SrHOI (#186)
functional: SevenNet-0 (machine-learned potential)
C44: 8.28 GPa
Poisson's ratio (Voigt–Reuss–Hill average): 0.316
polycrystalline P-wave velocity: 3.451 km/s
S-wave velocity of the polycrystalline material: 1.789 km/s
Debye temperature from elastic constants: 208.2 K

PbSc2GeO6 (#146)
functional: MACE-MPA-0 (machine-learned potential)
C44: 47.92 GPa
Poisson's ratio (Voigt–Reuss–Hill average): 0.325
polycrystalline P-wave velocity: 5.872 km/s
S-wave velocity of the polycrystalline material: 2.989 km/s
Debye temperature from elastic constants: 427.4 K

HfNi6Al (P4/mmm)
functional: PET-OMat-S (machine-learned potential)
C44: 124.8 GPa
Poisson's ratio (Voigt–Reuss–Hill average): 0.290
polycrystalline P-wave velocity: 5.629 km/s
S-wave velocity of the polycrystalline material: 3.062 km/s
Debye temperature from elastic constants: 443.9 K

AgHfPd (#129)
functional: PBEsol
C44: 77.88 GPa
Poisson's ratio (Voigt–Reuss–Hill average): 0.349

La2InNiB2N2 (P-4m2)
functional: SevenNet-0 (machine-learned potential)
C44: 43.69 GPa
Poisson's ratio (Voigt–Reuss–Hill average): 0.352
polycrystalline P-wave velocity: 5.276 km/s
S-wave velocity of the polycrystalline material: 2.522 km/s
Debye temperature from elastic constants: 350.2 K

HfCdGa2 (#123)
functional: PET-OMat-S (machine-learned potential)
C44: 37.60 GPa
Poisson's ratio (Voigt–Reuss–Hill average): 0.309
polycrystalline P-wave velocity: 3.872 km/s
S-wave velocity of the polycrystalline material: 2.034 km/s
Debye temperature from elastic constants: 256.0 K

CaSn2 (P-3m1)
functional: PET-MAD-S 1.6 (machine-learned potential)
C44: 28.01 GPa
Poisson's ratio (Voigt–Reuss–Hill average): 0.258
polycrystalline P-wave velocity: 3.854 km/s
S-wave velocity of the polycrystalline material: 2.202 km/s
Debye temperature from elastic constants: 234.4 K

LiScPb2O6 (#146)
functional: MACE-MPA-0 (machine-learned potential)
C44: 49.83 GPa
Poisson's ratio (Voigt–Reuss–Hill average): 0.257
polycrystalline P-wave velocity: 4.711 km/s
S-wave velocity of the polycrystalline material: 2.693 km/s
Debye temperature from elastic constants: 377.6 K